1. Y6CoBr10 (space group P-1): DFT-r2SCAN ΔE<sub>f</sub> -1.91 eV/atom